First-principles data

Zr3TiN4 in I4/mmm, (100) surface, 6.7 Å film by optB88-vdW (remark: doubtful: it includes the strain energy of another functional's geometry) -> E_surf 1.67 J m⁻²
GaFe2Ti3(110) surface in P4/mmm, 8.2 Å thin film by mBEEF (remark: doubtful: it includes the strain energy of another functional's geometry) -> E_surf 2.14 J m⁻²
calcium pyrovanadate(110) surface in C2/m, 16.7 Å thin film by PBEsol+U (remark: doubtful: it includes the strain energy of another functional's geometry) -> E_surf 0.54 J m⁻²
CuPt2Hf(001) surface in Pmmn, 9.6 Å thin film by r2SCAN -> E_surf 1.55 J m⁻²